First-principles data

formula & system & method & remark & O 1s BE shift (initial state only) vs. mean O BE of the defect-free film [eV] & initial-state O 1s core-level binding energy shift relative to the same atom in the defect-free structure [eV] \\
\hline
amorphous InGaZnO4 of low density (4.75 g/cm³) & O atom (bonded to 2 In and 2 Zn; 3.62 Å from the defect) at interstitial H (charge -1; as a hydroxyl; nearest metals Zn at 2.6 Å, In at 2.8 Å, In at 2.8 Å, Zn at 2.9 Å and Zn at 3.1 Å) & r2SCAN & not checked against measurements; a learned potential made the glass; it may ionize in a larger cell; metals trap two of the electrons, and in HSE06 such forms are almost never as stable as charge +1; without the cell's charged background, about 0.2 eV higher per unit of positive charge; with the core hole its sign may differ & 0.15 & -0.09 \\